[PBEsol on HSE06 geometries] bixbyite indium sesquioxide (space group Ia-3), magnesium replacing indium neighboring nitrogen replacing oxygen, charge +1, spin 1/2, on the In site with 6 O at a mean 2.19 Å, about C1 symmetry, nucleus: In with 5 O at 2.12 to 2.24 Å and 1 N at 2.29 Å, 2.29 Å from the atom with the most spin (remark: the isotropic part lacks core polarization): isotropic part of the ¹¹⁵In hyperfine interaction = -103 MHz, ¹¹⁵In anisotropic HF coupling A_aniso (A∥ = A_iso + 2A_aniso) = 2.87 MHz